Computed values

formula; functional; remark; result
bond scission of adsorbed N(CH₃)₂ that gives CH₃NCH₂* and H* on ruthenium (0001); optB88-vdW//rev-vdW-DF2; the same calculation in rev-vdW-DF2 missed its lab check; activation energy from the adsorbed reactant 0.49 eV
transfer of (CH₃)₃CN from adsorbed Mo((CH₃)₃CN)(NH₃) to the Mo/N-terminated β-Mo₂N(001) surface to leave adsorbed Mo(NH₃); RPBE//rev-vdW-DF2; "the program warned about an electronic state; the barrier may be too low, as DFT didn't follow the whole path"; activation energy from the adsorbed reactant 0.67 eV
bond scission of adsorbed HN(CH₃)₂ that gives N(CH₃)₂* and H* on rhodium (111); rev-vdW-DF2; this method missed its lab check; "activation energy from the adsorbed reactant 1.21 eV; TS energy vs. gas-phase reactant -0.19 eV"
the reaction Ir(CH2CHCH)(CO)3* → Ir(CO)3* + CH2CHCH* on Al/Ir-terminated IrAl(110); r²SCAN+rVV10//rev-vdW-DF2; the same calculation in rev-vdW-DF2 missed its lab check; activation energy from the adsorbed reactant 0.35 eV